Task: estimate the r2SCAN result for Ti2Ir (No. 63).
Answer: interband ε2 (0.5 eV) 39, interband ε2 (0.75 eV) 42, interband ε2 (1 eV) 40, interband ε2 (1.25 eV) 38, interband ε2 (1.5 eV) 40 and interband ε2 (2 eV) 31

Q: What does r2SCAN give for RuSn (Pm-3m)?
A: The states at the Fermi level per eV per atom of its element (Ru 4d) is 0.25, the states at the Fermi level per eV per atom of its element (Sn 5s) is 0.036 and the states at the Fermi level per eV per atom of its element (Sn 5p) is 0.028.

Q: What does r²SCAN+rVV10 give for GdNHBr (No. 186)?
A: The electron density of states mass is 23 m_e, the effective density of conduction states at 300 K is 2.7e+21 per cm³, the distance to the next conduction band of its spin is 0.00 eV, the hole mass is 2.0 m_e, the hole density of states mass is 2.1 m_e and the effective density of valence states at 300 K is 7.5e+19 per cm³.

Q: What does r2SCAN give for ZrRhAl (P-62m)?
A: The permittivity at 633 nm (ε1) is 6.7 and the permittivity at 633 nm (ε2) is 27.

Q: What does r2SCAN give for KH3P2O6 (P21/c)?
A: The r2SCAN gap without the coupling is 6.42 eV.

Q: What does r²SCAN+U give for Rb2BiCo3F12 (No. 12)?
A: The electron mass (at 19° from the normal to the ab plane) is 5.6 m_e and the electron mass (along b) is 14 m_e.

Q: What does r²SCAN+U give for neptunium tribromide (No. 176)?
A: The calculated band gap is 2.6 eV.

Q: What does r2SCAN give for Cu2Ag5 (No. 139)?
A: The interband ε2 (3 eV) is 3.0 and the interband ε2 (5 eV) is 4.0.

Q: What does r2SCAN give for Zr2Ni2In (No. 65)?
A: The mean Bader charge (Zr) is 1.46 e, the mean Bader charge (Ni) is -1.16 e and the mean Bader charge (In) is -0.60 e.

Task: estimate the r²SCAN+rVV10 result for Ba6PdP2N (No. 14).
Answer: volume 33 Å³/atom

Q: What does r2SCAN give for Sc12HfAl3 (No. 123)?
A: The electrons outside the atoms per formula unit is 0.57.

Task: estimate the r²SCAN+rVV10 result for Ba2Ag3AuBi4 (P-4m2).
Answer: permittivity at 633 nm (ε1) 6.0 and permittivity at 633 nm (ε2) 16